DFT results

compound & space group & theory & density [g cm⁻³] & energy of cohesion [eV atom⁻¹] & DOS at the Fermi level [per eV per atom] \\
\hline
TiBeGe & P4/nmm & r2SCAN+rVV10 & 5.41 & 4.72 & 0.30 \\
ScHfCuZn & P4/nmm & DFT (r2SCAN) & 8.37 & 4.18 & 0.766 \\